DFT results

At the GGA-PBE level, a (11-20)-oriented wurtzite boron phosphide surface (space group No. 186) (14.4 Å thick layer) shows a mean distance to the nearest neighbour of 1.933 Å, a distance between the film's outermost nuclei of 12.90 Å and a shortest distance between two atoms of 1.863 Å.

According to r2SCAN+D3(BJ), a two-dimensional structure of Sb2Se2Te (space group No. 166) (2-layer stack) has a mean distance to the nearest neighbour of 2.871 Å, a height between the outermost atoms of 16.97 Å and a mean spacing of the layers of 9.848 Å.

At the GGA-PBEsol level, a (110)-oriented Ni3Fe2Mn surface (space group No. 47) (4.0 Å thick layer) shows a mean distance to the nearest neighbour of 2.369 Å, a distance between the film's outermost nuclei of 2.455 Å and a shortest distance between two atoms of 2.351 Å.

According to GGA-PBEsol, a (0001)-oriented AlSr3N3 surface (space group No. 176) (8.0 Å thick layer) has a mean distance to the nearest neighbour of 2.156 Å, a distance between the film's outermost nuclei of 5.544 Å and a shortest distance between two atoms of 1.858 Å.

At the rev-vdW-DF2 level, a two-dimensional structure of ordered Sb2Se1.5Te1.5 (space group No. 12) (1-layer slab) shows a mean distance to the nearest neighbour of 2.905 Å, a height between the outermost atoms of 7.304 Å, a lattice constant a of 4.158 Å and a lattice constant b of 7.197 Å.

At the GGA-PBE level, a (001)-cut slab of MnSr2O4 (ca. 12 Å thick, outermost strontium exchanged for lead) shows a mean distance to the nearest neighbour of 2.106 Å, a height between the outermost atoms of 10.08 Å and a distance from a replaced site to the nearest atom of the rest of the film of 2.655 Å.

According to r2SCAN+rVV10, a two-dimensional structure of Ga2AlN3 (space group No. 42) (3-layer stack) has a mean distance to the nearest neighbour of 1.811 Å, a height between the outermost atoms of 5.914 Å and a mean spacing of the layers of 2.940 Å.

At the GGA-PBEsol level, a (100)-oriented GaRu2P surface (space group No. 4) (9.4 Å thick layer) shows a mean distance to the nearest neighbour of 2.329 Å, a distance between the film's outermost nuclei of 8.586 Å and a shortest distance between two atoms of 2.241 Å.

According to GGA-PBE, a (100)-oriented WGeSi surface (space group No. 107) (9.9 Å thick layer) has a mean distance to the nearest neighbour of 2.610 Å, a distance between the film's outermost nuclei of 8.452 Å and a shortest distance between two atoms of 2.533 Å.

According to GGA-PBEsol, the (110) surface of B2 TiZn (space group Pm-3m) (4.4 Å film) has a mean distance to the nearest neighbour of 2.586 Å, a distance between the film's outermost nuclei of 3.025 Å and a shortest distance between two atoms of 2.528 Å.

At the PBE+D3(BJ) level, a two-dimensional structure of SbGaSe2Te (space group No. 160) (1-layer slab) shows a mean distance to the nearest neighbour of 2.763 Å, a height between the outermost atoms of 6.618 Å and a lattice constant a of 3.929 Å.

At the GGA-PBEsol level, a (11-20)-oriented ordered Ge0.5Si2.5C surface (space group No. 160) (4.9 Å thick layer) shows a mean distance to the nearest neighbour of 2.056 Å, a distance between the film's outermost nuclei of 4.500 Å and a shortest distance between two atoms of 1.801 Å.

According to GGA-PBEsol, the (010) surface of Ga3P2As (space group Imm2) (17.5 Å film) has a mean distance to the nearest neighbour of 2.359 Å, a distance between the film's outermost nuclei of 16.01 Å and a shortest distance between two atoms of 2.328 Å.

At the GGA-PBE level, the (100) surface of Sr2MgB2O6 (space group C2/m) (12.0 Å film) shows a mean distance to the nearest neighbour of 1.670 Å, a distance between the film's outermost nuclei of 11.79 Å and a shortest distance between two atoms of 1.352 Å.

At the r²SCAN level, a (11-20)-oriented AlB2-type molybdenum diboride surface (10.6 Å thick layer) shows a mean distance to the nearest neighbour of 1.942 Å, a distance between the film's outermost nuclei of 9.187 Å and a shortest distance between two atoms of 1.684 Å.

According to GGA-PBEsol, a (110) film of LiI (about 10 Å thick, with Cu for the outermost Li) has a mean distance to the nearest neighbour of 2.711 Å, a height between the outermost atoms of 8.367 Å and a distance from a replaced site to the nearest atom of the rest of the film of 2.513 Å.